Calculated properties

[LAK on r2SCAN geometries] amorphous InZnO_x (In/Zn = 5/1), In atom (with a share of the trapped electrons; neighbours O at 2.12, 2.13, 2.23 and 2.34 Å; nearest metal In at 2.90 Å; 1.53 Å from the defect) at an O vacancy (charge 0; the missing O was bonded to 3 In; nearest metals In at 1.5 Å, In at 1.9 Å, In at 2.7 Å, In at 2.8 Å and Zn at 2.9 Å) (remark: such values missed their lab check, which had only other elements; a learned potential made the glass; the sign means little, as η is near 1): nuclear quadrupole interaction constant C_Q(¹¹⁵In) = -153 MHz, quadrupole asymmetry parameter η = 0.80
[LAK on r2SCAN geometries] amorphous InGaO_x (In/Ga = 3/1), In atom (bonded to 5 O; to 6 O without the defect; 2.57 Å from the defect) at an O vacancy holding one H (charge +1; as H on metal; the missing O was bonded to 4 In; nearest metals In at 2.0 Å, In at 2.2 Å, In at 2.4 Å, In at 2.6 Å and In at 3.3 Å) (remark: such values missed their lab check, which had only other elements; a learned potential made the glass): nuclear quadrupole interaction constant C_Q(¹¹⁵In) = -161 MHz
[LAK on r2SCAN geometries] amorphous In-Ga oxide (In:Ga = 2:1), In atom (bonded to 6 O at 2.07 to 2.37 Å), defect-free, quenched sample 8 (remark: such values missed their lab check, which had only other elements; a learned potential made the glass): nuclear quadrupole interaction constant C_Q(¹¹⁵In) = -197 MHz